First-principles data

monoclinic Fe₃CoNi₈ in P2/m, monoclinic, +3% biaxial strain in the (010) plane, other dimensions held by LDA => N(E) within ~0.4 eV of E_F 0.901 states/eV per atom, spin polarization near the Fermi level -52.01 %, maximum atom-resolved spin moment 2.779 Bohr magnetons, ΔE vs. the undeformed cell 28.72 meV per atom, half-trace of the in-plane stress tensor (compression negative) 13.85 GPa